First-principles data

crystal & space group & case & theory & remark & highest phonon wavenumber at q = 0 (without LO–TO splitting) [1/cm] \\
\hline
rock-salt ZrN & - & -1.6% biaxial strain in the (111) plane & DFT (r2SCAN) & without LO-TO splitting & 506 \\
ZrMo$_{3}$B$_{4}$ & Pmm2, orthorhombic & - & PET-OMat-S (machine-learned potential) & without LO-TO splitting & 722 \\